First-principles data

* wurtzite AlN with Ca on 25% of the cation sites and Sn on 25% of the cation sites, stress-free, one quasi-random Al24Ca12Sn12N48 cell: DFT (PBEsol) (remark: the same calculation in r2SCAN+rVV10 missed its lab check; the gap is narrow, which makes responses unsure) optical permittivity perpendicular to c 5.94, optical permittivity along c 6.27
* wurtzite ZnO with Cd on 8.33% of the cation sites, (0001) film at -2% biaxial strain, one quasi-random Zn44Cd4O48 cell: r²SCAN+rVV10 (remark: this method missed its lab check) optical permittivity perpendicular to c 4.57, optical permittivity along c 4.74